Calculated properties

[HSE] B3AlP3As [Pmm2] (remark: doubtful: it includes the strain energy of another functional's geometry): E_form = -0.28 eV atom⁻¹
[rev-vdW-DF2] MnO4 [P2/m], spins alternating (001) planes: cell volume per atom = 10.4 Å³/atom